Calculated properties

Task: estimate the r2SCAN with HSE06 band edges result for F_S in tetragonal BaLa2S5Zn (space group No. 140) (Wyckoff 4c, x = 0, y = 0, z = 0, in the chemical potential limit that most favors the defect).
Answer: defect formation energy at the valence band maximum (q = +1) -1.04 eV and defect formation energy at the valence band maximum (q = 0) 1.28 eV

Task: estimate the DFT (r2SCAN) result for the (C_O + Mg_Ga) complex in β-gallium oxide (remark: the host may rearrange around C_O–Mg_Ga(+1)).
Answer: ε(1+/2+) − E_v 1.48 eV and ε(0/1+) − E_v 2.13 eV

Task: estimate the hybrid DFT (HSE06) result for a vacancy of Se next to a vacancy of Zn in zinc-blende ZnSe (space group F-43m) (remark: the host may rearrange around v_Se–v_Zn(+2)).
Answer: magnetic moment (q = +2) 0 Bohr magnetons

Task: estimate the r2SCAN with HSE06 band edges result for O_N in cubic N2Si (space group No. 205).
Answer: ε(0/1+) − E_v 1.73 eV, E_c − ε(0/1+) 5.00 eV, ε(1-/0) − E_v 2.58 eV and E_c − ε(1-/0) 4.15 eV

Q: What does r2SCAN with HSE06 band edges give for Mn_Mg in trigonal ordered MgSe0.5S0.5 (space group No. 156) (1b position, fractional coordinates 1/3, 2/3, 0.48)?
A: The ε(0/1+) − E_v is 0.52 eV and the E_c − ε(0/1+) is 3.34 eV.

Task: estimate the hybrid DFT (HSE06) result for La vacancy in La2Ag2O2TeSe (space group P4mm) (site 1a at 0 0 0.36).
Answer: ε(1-/0) − E_v 0.03 eV, E_c − ε(1-/0) 2.02 eV, ε(2-/1-) − E_v 0.10 eV, E_c − ε(2-/1-) 1.95 eV, ε(3-/2-) − E_v 0.22 eV and E_c − ε(3-/2-) 1.83 eV

Task: estimate the DFT (r2SCAN) result for the (11-1) face of monoclinic K2(H6TeO6)(SeO4) (potassium selenate tellurate) (space group No. 15) (top layer KO (out of KO2), then O (out of OSe), Se (out of OSe), O, H, O (out of KO2) and 2 H).
Answer: outward displacement of the outermost O atoms relative to the slab centre -0.09 Å and outward displacement of the outermost K atoms relative to the slab centre -0.26 Å

Task: estimate the hybrid DFT (HSE06) result for Sn_In in tetragonal AgCd2InSe4 (space group No. 121).
Answer: ε(0/1+) − E_v 1.18 eV and E_c − ε(0/1+) 0.01 eV

Task: estimate the hybrid DFT (HSE06) result for diffusion of interstitial palladium in bulk 2H-tungsten diselenide (space group No. 194) (q = 0).
Answer: migration energy in the (0 0 1) plane 0.62 eV

Task: estimate the r2SCAN+U result for a random solid solution of Sr2V0.5Ti0.5O4 (space group No. 139).
Answer: formation energy per atom -3.2 eV per atom

Q: What does r2SCAN with HSE06 band edges give for Mo_Ca in monoclinic CaMoO6Sr2 (space group No. 14) (remark: further charges may be stable)?
A: The ε(3+/4+) − E_v is 2.87 eV and the E_c − ε(3+/4+) is 0.91 eV.

Task: estimate the DFT (r2SCAN) result for the (001) surface of YNiAl3 (space group Pnma) (ending in Y over Al).
Answer: outward displacement of the outermost Y atoms relative to the slab centre -0.27 Å

Task: estimate the r2SCAN+rVV10 result for monoclinic Cl6LiNb2 (space group No. 12).
Answer: energy cost of exfoliation per unit area (ΔE_exf) 13.1 meV/Å², E_exfol/atom 43 meV/atom, exfoliation energy from a more stable stacking 16.0 meV/Å², N(E_F) of the monolayer 0.06 per eV per atom and single-layer work function Φ 5.21 eV

Task: estimate the hybrid DFT (HSE06) result for monoclinic BiFMoO4(11-1) (space group No. 12) (top layer O, then Mo, O and 2 O, from the bulk band edges).
Answer: EA 4.5 eV

Q: What does r2SCAN+rVV10 give for trigonal AsTe2 (space group No. 164)?
A: The energy cost of exfoliation per unit area (ΔE_exf) is 22.3 meV/Å², the E_exfol/atom is 113 meV/atom, the exfoliation energy without layer relaxation is 50.4 meV/Å², the N(E_F) of the monolayer is 0.52 per eV per atom and the single-layer work function Φ is 5.04 eV.

Q: What does r2SCAN+rVV10 with HSE06 band edges give for Zr_Sm in cubic Au3Bi4Sm3 (space group No. 220) (Δμ at the growth limit of lowest defect ΔH_f)?
A: The defect formation energy E^f for a mid-gap Fermi level is 0.70 eV.

Task: estimate the DFT (r2SCAN) result for delta1-lithium zinc phosphate(010) (top layer O, then LiZnPO2, from the bulk band edges).
Answer: EA 2.9 eV

Q: What does hybrid DFT (HSE06) give for V_O in triclinic Al10B12Ba8O41 (space group No. 2) (on the 2i (0.32, 0.29, 0.09) site)?
A: The ε(0/2+) − E_v is 3.02 eV, the E_c − ε(0/2+) is 3.23 eV, the ε(1-/0) − E_v is 6.10 eV and the E_c − ε(1-/0) is 0.15 eV.

Task: estimate the r2SCAN+rVV10 result for the (011) face of orthorhombic Rb2S5 (rubidium pentasulfide) (space group No. 19) (top layer half a layer of S, then Rb2S2, from the bulk band edges).
Answer: EA 2.5 eV

Q: What does RPA+ on HSE06's orbitals give for N migration by the vacancy mechanism in LaAlO3 (rhombohedral, on O's site, paired with a vacancy of O, charge +1) (remark: this method missed its lab check)?
A: The three-dimensional diffusion barrier is 1.39 eV.

Task: estimate the hybrid DFT (HSE06) result for the (10-1) surface of SrMgCo2F8 (space group P2/m) (ending in F over F and 2 F, from the bulk band edges).
Answer: EA 2.1 eV

Q: What does DFT (r2SCAN) give for a random alloy of LaIn0.125Sc0.875O3 (space group Pnma)?
A: The mean nearest-neighbour In–O distance is 2.16 Å and the mean nearest-neighbour Sc–O distance is 2.11 Å.

Task: estimate the DFT (r2SCAN) result for the (010) face of monoclinic BaCa(BO3)F (BCBF) (space group No. 8) (top layer O, then CaF).
Answer: position of filled surface states above the valence band edge 0.52 eV and azimuthally averaged tensile surface stress 1.5 N/m

Task: estimate the hybrid DFT (HSE06) result for a random solid solution of HgMgS (89.1% Hg) (space group No. 216).
Answer: calculated fundamental gap including spin–orbit effects 0.67 eV and calculated E_g bowing factor 0.97 eV

Q: What does DFT (r2SCAN) give for the (001) surface of TaNb4Mo5 (space group P4/mmm) (ending in Mo over Ta)?
A: The work function Φ is 3.8 eV.

Q: What does DFT (r2SCAN) give for triclinic AlAs2KO7(010) (space group No. 2) (top layer half a layer of K2O2, then AsO, from the bulk band edges)?
A: The E_vac − E_VBM is 6.7 eV.

Task: estimate the hybrid DFT (HSE06) result for interstitial Ti in Ti2SnO6 (space group P-31m).
Answer: ε(3+/4+) − E_v 3.34 eV and E_c − ε(3+/4+) 0.13 eV

Task: estimate the r2SCAN with HSE06 band edges result for C_N in α-germanium nitride (Wyckoff site 2a, x = 0, y = 0, z = 0.3).
Answer: ZPL energy for hole capture by the -1 charge state 2.27 eV, reorganization energy for hole capture by the q = -1 defect 0.72 eV, average phonon energy for hole capture in charge state -1 59 meV, Huang–Rhys factor S (lower bound, hole capture, q = -1) 12.1, classical barrier height E_b for nonradiative h⁺ capture at q = -1 0.84 eV and luminescence peak if a centre of charge -1 captures a hole radiatively 1.55 eV

Q: What does DFT (r2SCAN) give for monoclinic Al11GaMg17(11-1) (space group No. 8) (top layer 2 Mg, then 2 Al, Mg, 2 Mg, Mg and 3 Al)?
A: The work function Φ is 3.8 eV.

Q: What does DFT (r2SCAN) give for Au migration by the interstitial mechanism in Cu2O (space group Pn-3m) (cuprite, charge +1) (remark: The lowest form's or the saddle's largest moves, in the smaller cell and then in HSE06, add up to over 0.8 Å, so HSE06's value is less sure)?
A: The three-dimensional migration energy is 0.36 eV.

Q: What does hybrid DFT (HSE06) give for the (101) surface of Na2Cr2O7 (space group P-1) (ending in O over NaO2, from the bulk band edges)?
A: The E_vac − E_VBM is 8.5 eV.

Q: What does r2SCAN with HSE06 band edges give for BeZnGe2As4 (space group I-4)?
A: The Fermi-level limit for hole doping measured upward from the top of the valence band is -0.32 eV and the n-type doping limit (E_CBM − E_F) is 0.25 eV.